Simulation summary

Crystal	Symmetry	Method	Result	experiment
cubic Rh₃Sb	Pm3̄m	r2SCAN	CIELAB lightness 86; CIELAB a* (+ red, − green) 0.00; colour coordinate b* -1; CIELAB chroma C* 1	-
Cu2SbAs	Amm2	r2SCAN	intraband plasma frequency 5.96 eV; v_F,rms 8.27 ×10⁵ m/s; bulk resistivity × electron mean free path 12.8 ×10⁻¹⁶ Ω m²; lowest plasma frequency ω_p 3.00 eV; maximum plasma frequency 7.64 eV; figure of merit ρλ along the optimal transport axis 8.30 ×10⁻¹⁶ Ω m²	-
monoclinic C₇H₇BrO₂	P2₁	r2SCAN+rVV10	conduction-band effective mass 5.20 m_0	-
hexagonal Ni₂ScB	P6₂22	r2SCAN	mean atoms-in-molecules (AIM) charge on Sc 1.64 e; mean atoms-in-molecules (AIM) charge on Ni -0.57 e; mean atoms-in-molecules (AIM) charge on B -0.50 e	-
orthorhombic Ag₂Sr	Imma	r2SCAN	Ag 4d electron count per atom (filled states) 9.9; silver 4d band centre (filled states only, Fermi level at zero) -4.94 eV	-
tetragonal Zn₉AgPd₂	P4/mmm	r2SCAN	intraband plasma frequency 7.91 eV; v_F,rms 11.7 ×10⁵ m/s; bulk resistivity × electron mean free path 9.57 ×10⁻¹⁶ Ω m²; lowest plasma frequency ω_p 7.67 eV; maximum plasma frequency 8.02 eV; figure of merit ρλ along the optimal transport axis 9.34 ×10⁻¹⁶ Ω m²	-
monoclinic Sn₄NiCoY₂	Pm	r2SCAN	mean atoms-in-molecules (AIM) charge on Y 1.66 e; mean atoms-in-molecules (AIM) charge on Co -0.65 e; mean atoms-in-molecules (AIM) charge on Ni -0.78 e; mean atoms-in-molecules (AIM) charge on Sn -0.47 e	-
orthorhombic AuPd₅Ti₂	Pbam	r2SCAN	E_f -0.56 eV per atom	-
Zr4NiGa	I422	r2SCAN	abs. cross section per particle volume (small sphere in water, 400–700 nm) 16 μm²/μm³; abs. cross section per particle volume (small sphere in water, 700–1350 nm) 4.4 μm²/μm³	-
monoclinic Co₅RbS₈	C2/m	r2SCAN	E_f -0.60 eV per atom	-
tetragonal AgVLa₂N	P4/mmm	r2SCAN	abs. cross section per particle volume (small sphere in water, 400–700 nm) 24 μm²/μm³; abs. cross section per particle volume (small sphere in water, 700–1350 nm) 7.1 μm²/μm³	-
triclinic V₂ZnO₄	P1	r2SCAN+U	convex hull distance ΔE_hull 25 meV/atom; crystal density 5.15 g/cm3	V2ZnO4 (spinel, Fd-3m): density = 5.17 g/cm³ (X-ray density)
TiNbO4	C2/m	r2SCAN+U shifted to the HSE06 gap	computed onset energy in excess of the band gap E_g 0.09 eV; photon energy at which the direct absorption coefficient reaches 10 μm⁻¹ 1.83 eV; α_direct at λ = 589 nm 13 per μm; theoretical maximum power conversion efficiency of a 0.5 μm thick solar cell from direct absorption 28.5 %	-
La3SeI7	P3m1	r2SCAN+rVV10	mean Bader atomic volume of lanthanum 23.1 Å^3; mean Bader atomic volume of selenium 43.5 Å^3; mean Bader atomic volume of iodine 53.5 Å^3	-
orthorhombic GaYSi	Imma	r2SCAN	second-order elastic constant C44 68.0 GPa; second-order elastic constant C55 61.9 GPa; second-order elastic constant C66 60.4 GPa	-
monoclinic Zn₂Sr₂Sb₃	C2/m	r2SCAN+rVV10	Zn 3d electron count per atom (filled states) 10; normalized first moment of the occupied Zn 3d projected density of states about the VBM -7.74 eV; Sb 5s electron count per atom (filled states) 1.8; normalized first moment of the occupied Sb 5s projected density of states about the VBM -9.58 eV; Sb 5p electron count per atom (filled states) 4.6; normalized first moment of the occupied Sb 5p projected density of states about the VBM -2.61 eV	-